## chalcopyrite silver gallium selenide, applied [110]–[001] shear of +0.75%
GGA-PBEsol results
remark: doubtful: the gap is so narrow that the bands may be inverted
electron band mass: 0.04 m0

## KBa2O6I [R-3], +1.6% uniaxial strain along [11-20]
GGA-PBEsol results
electron band mass: 0.61 m0

## trigonal HfZrTiO6 [P3m1, no. 156]
GGA-PBEsol results
electron band mass: 1.71 m0

## monoclinic Ag3LaGa2O6 [C2/m, no. 12], +2% axial strain along [100] at fixed cross-section
GGA-PBEsol results
electron band mass: 0.39 m0

## cubic CsPCl6 [F-43m, no. 216]
r²SCAN results
electron band mass: 0.86 m0

## tetragonal GdAgOS [P4/nmm, no. 129], in the GdAgOSe lattice
GGA-PBEsol results
electron band mass: 0.23 m0

## post-aragonite CaCO3 [Pmmn]
HSE results
remark: doubtful
electron band mass: 3.54 m0

## tetragonal Cs2ScI5 [P4/mmm, no. 123]
r²SCAN results
remark: doubtful
electron band mass: 2.62 m0

## rhombohedral Ag3TeS3F [R3m, no. 160]
TASK results
remark: doubtful
electron band mass: 0.52 m0

## trigonal CsScMnCl6 [P312, no. 149]
GGA-PBEsol results
remark: doubtful
electron band mass: 5.65 m0

## tetragonal Ca2HfGeO6 [I4/m, no. 87]
LDA results
electron band mass: 0.55 m0

## hexagonal CaPdO3 [P63/mmc, no. 194], external pressure of 12 GPa
r²SCAN-L results
electron band mass: 0.83 m0